{"compound": "LaVNiP2", "space_group": "I-4m2", "system": "neutral Ni on the vanadium site (Ni_V), 25-atom host supercell, chemical potentials taken from the elemental phases", "method": "PBEsol", "defect formation energy [eV]": -0.33}
{"compound": "Na2ScAgF6", "space_group": "R3", "system": "neutral Ag on the Na site (Ag_Na) (site 1 of 2), 30-atom host supercell, chemical potentials taken from the elemental phases", "method": "SevenNet-0 (machine-learned potential)", "defect formation energy [eV]": 3.69}
{"compound": "Pd3Ag2Al", "space_group": "C2/m", "system": "neutral Pd vacancy (13-fold site), 36-atom cell, from the pure elements", "method": "r2SCAN", "defect formation energy [eV]": 1.42}
{"compound": "Ta3NbW2Ru2", "space_group": "Pmm2", "system": "neutral W-on-Ta antisite (site 1 of 3), 32-atom cell, from the pure elements", "method": "r2SCAN", "defect formation energy [eV]": 0.95}